Crystal; Symmetry; Case; Theory; Remark; Result
Na2SrSnI6; R3, no. 146; neutral strontium vacancy (V_Sr), simulation box of 40 atoms; BEEF-vdW; -; "total spin moment per cell 2 Bohr magnetons; largest atomic spin magnetic moment 0.122 Bohr magnetons"
sodium manganese silicate (Na2MnSiO4); Pc, no. 7; substitutional strontium on the sodium site (Sr_Na) (site 1 of 2), substituted fraction x = 1/8; DFT-r2SCAN; doubtful: the moment doesn't fit the electron count, so bands are partly filled on this k-mesh; "total spin moment per cell 20.11 Bohr magnetons; largest atomic spin magnetic moment 4.202 Bohr magnetons"
wurtzite magnesium telluride; -; substitutional molybdenum on the magnesium site (Mo_Mg), substituted fraction x = 1/24; DFT (LDA); -; "total spin moment per cell 3.998 Bohr magnetons; largest atomic spin magnetic moment 2.811 Bohr magnetons"
K2ZnF4; I4/mmm; neutral Zn vacancy, 35-atom cell; DFT-r2SCAN; -; "total spin moment per cell 2 Bohr magnetons; largest atomic spin magnetic moment 0.151 Bohr magnetons"
CdZn2Te3; P3m1, no. 156; neutral zinc vacancy (V_Zn) (site 4 of 4), simulation box of 36 atoms; DFT-r2SCAN; doubtful: the moment doesn't fit the electron count, so bands are partly filled on this k-mesh; "total spin moment per cell 0.936 Bohr magnetons; largest atomic spin magnetic moment 0.102 Bohr magnetons"
Li2MnTeO6; C2, no. 5; neutral lithium interstitial (Li_i), simulation box of 30 atoms; vdW-DF-cx+U; -; "total spin moment per cell 10 Bohr magnetons; largest atomic spin magnetic moment 3.499 Bohr magnetons"
Mn2CoAl; F-43m; Ag substituting for Mn (next to 4 Al and 4 Mn), 25% Ag; optB88-vdW; doubtful: the moment doesn't fit the electron count, so bands are partly filled on this k-mesh; "total spin moment per cell 10.69 Bohr magnetons; largest atomic spin magnetic moment 3.048 Bohr magnetons"
LiSr2AgO4; P4/mmm, no. 123; neutral strontium vacancy (V_Sr), simulation box of 32 atoms; r2SCAN+D3(BJ)-ATM; -; "total spin moment per cell 2 Bohr magnetons; largest atomic spin magnetic moment 0.149 Bohr magnetons"
Ba3Mg2Cu2Sb4; P-3m1; La substituting for Ba (12-fold site), 1 in 12; DFT-r2SCAN; doubtful; "total spin moment per cell 0.332 Bohr magnetons; largest atomic spin magnetic moment 0.065 Bohr magnetons"
Rb2ReBr6; Fm-3m; neutral Br vacancy, 36-atom cell; DFT-PBEsol; "not the ground state; doubtful: the moment doesn't fit the electron count, so bands are partly filled on this k-mesh"; "total spin moment per cell 12.2 Bohr magnetons; largest atomic spin magnetic moment 2.327 Bohr magnetons"
ordered Sc0.5In0.5N; P4mm, no. 99; neutral indium vacancy (V_In) (site 1 of 3), simulation box of 48 atoms; DFT-r2SCAN; doubtful: the moment doesn't fit the electron count, so bands are partly filled on this k-mesh; "total spin moment per cell 1.921 Bohr magnetons; largest atomic spin magnetic moment 0.212 Bohr magnetons"
Cs2GeSe3; C2/m; As substituting for Se (site 1 of 3), 1 in 18; BEEF-vdW; -; "total spin moment per cell 1.001 Bohr magnetons; largest atomic spin magnetic moment 0.333 Bohr magnetons"
Sc2V2O7; C2/m; S substituting for O (2-fold site), 14.3% S; DFT-r2SCAN; -; "total spin moment per cell 2 Bohr magnetons; largest atomic spin magnetic moment 0.835 Bohr magnetons"
SrNi4O8; R-3m, no. 166; substitutional aluminum on the oxygen site (Al_O) (site 2 of 2), substituted fraction x = 1/16; DFT-r2SCAN; -; "total spin moment per cell 9 Bohr magnetons; largest atomic spin magnetic moment 1.674 Bohr magnetons"
Sr2CrNbO6; C2/m; N substituting for O (5-fold site), 1 in 18; DFT-r2SCAN; not the ground state; "total spin moment per cell 8 Bohr magnetons; largest atomic spin magnetic moment 2.433 Bohr magnetons"
silver tetrabromomercurate (Ag2HgBr4); I-42m, no. 121; substitutional selenium on the bromine site (Se_Br), substituted fraction x = 1/20; DFT-PBEsol; -; "total spin moment per cell 1 Bohr magnetons; largest atomic spin magnetic moment 0.276 Bohr magnetons"
BaAu2O2; I41/amd, no. 141; neutral interstitial hydrogen (H_i), simulation box of 30 atoms; DFT (LDA); doubtful; "total spin moment per cell 0.353 Bohr magnetons; largest atomic spin magnetic moment 0.075 Bohr magnetons"
Mg2VO4; Fd-3m; Si substituting for Mg, 1 in 8; HISS; -; "total spin moment per cell 6 Bohr magnetons; largest atomic spin magnetic moment 1.590 Bohr magnetons"
Rb3CrH6; Fm-3m, no. 225; neutral rubidium vacancy (V_Rb) (6-fold site), simulation box of 40 atoms; DFT-r2SCAN; -; "total spin moment per cell 11 Bohr magnetons; largest atomic spin magnetic moment 1.966 Bohr magnetons"
silica (SiO2); P1, no. 1; substitutional beryllium on the silicon site (Be_Si) (site 2 of 4), substituted fraction x = 1/8; TASK; -; "total spin moment per cell 1.999 Bohr magnetons; largest atomic spin magnetic moment 0.564 Bohr magnetons; median photon energy of the optical transitions 1.765 eV"
Ca2MnSnSe4; P2/m; neutral O interstitial, 32-atom cell; r2SCAN+rVV10; -; "total spin moment per cell 20 Bohr magnetons; largest atomic spin magnetic moment 4.576 Bohr magnetons"
Ni2In3; P-3m1; Fe substituting for In (11-fold site), 1 in 18; DFT-HSE06; doubtful; total spin moment per cell 3.855 Bohr magnetons
Mn2SCl2; C2/m; neutral Cl-on-S antisite, 30-atom cell; DFT-r2SCAN; doubtful; "total spin moment per cell 0.000 Bohr magnetons; largest atomic spin magnetic moment 4.426 Bohr magnetons"
BaSi4O9; P-6c2; Co substituting for Si (6-fold site), 1 in 8; r2SCAN+rVV10; -; "total spin moment per cell 5 Bohr magnetons; largest atomic spin magnetic moment 3.377 Bohr magnetons"